First-principles data

PBEsol on HSE06 geometries predicts that Ge on Si's site next to interstitial N in diamond cubic Si [Fd-3m] (charge 0, spin 1/2, about Cs symmetry, nucleus: Si with 4 Si at 2.36 to 2.45 Å, 5.67 Å from the atom with the most spin) (remark: the isotropic part lacks core polarization) has a ²⁹Si a_iso of -76.9 MHz and an anisotropic ²⁹Si hyperfine constant b (A∥ = a + 2b) of -5.44 MHz.